First-principles data

Task: estimate the r2SCAN with HSE06 band edges result for Cu on Al's site in zinc-blende AlAs [F-43m] (in the growth that favours it most, with chemical potentials relative to the elements of 0 eV for Cu and -1.24 eV for Al) (remark: not checked against measurements).
Answer: formation energy with Fermi level at valence band top (charge -2) 3.56 eV

Task: estimate the DFT (PBEsol) result for the band of the O-H stretch of weakly hydrogen-bonded OH bonded to Si (the higher in wavenumber of 2 such; 2 modes per cell) at the reacting site after the step O-H* + HfCl4 → O-HfCl3* + HCl on hydroxylated (101) face of α-cristobalite SiO2 with 4.9 OH nm⁻² present as single silanols (1.6 nm² surface cell) (remark: such values missed their lab check in r2SCAN+rVV10; the product may have lower forms).
Answer: harmonic wavenumber (intensity-weighted mean) 3598 cm-1